Simulation summary

Task: estimate the DFT-HSE06 result for SrZrAs$_2$O$_8$ (space group C2/m, No. 12).
Answer: computed width of the largest electronic gap close to E$_F$ 5.468 eV and computed HOMO-LUMO gap 5.468 eV

Task: estimate the DFT-r2SCAN result for the InSbTe$_2$ (11-20) surface (space group R3m, No. 160) (6.4 Å thick film).
Answer: electron affinity (EA) 4.09 eV